First-principles data

compound; case; method; remark; Arrhenius activation energy Ea,des for desorption of the intact molecule, T = 250 °C [eV]; log10 of the first-order rate constant for molecular desorption in s⁻¹ at 150 °C; log10 of the first-order rate constant for molecular desorption in s⁻¹ at 250 °C; log10 of the first-order rate constant for molecular desorption in s⁻¹ at 350 °C
amorphous SiO2 with 4.1 OH per 100 Å² of surface; "RuO4 adsorbed on a full inhibitor layer of benzotriazole (bound by benzotriazole + OH* → C6H4N3* + H2O; 2.1 per nm²), supercell area of 1.45 nm²"; transition-state theory on optB88-vdW//r2SCAN+rVV10; "not checked against measurements; one patch of a glass that a learned potential made; the slab has a lower form; with estimated vibrations"; 0.61; 8.1; 9.5; 10.4